Simulation summary

- Zr2Mn2FeAl [Cmcm], (112) surface: r²SCAN surface energy 1.98 J/m^2
- (110) Cs2Sr3Ti4O11F2 surface [Amm2, #38]: r2SCAN+rVV10 (remark: perhaps lowered by a distortion) surface energy 1.08 J/m^2
- MgBe2Te2Se [P3m1]: HSE calculated direct gap E_g^dir 3.55 eV, calculated energy gap including spin-orbit interaction 2.63 eV
- (001) TiOF2·2H2O surface [P21, #4]: band alignment in G0W0 (on r2SCAN's bands) IP (G0W0) 8.11 eV, G0W0 electron affinity of the most stable surface 2.34 eV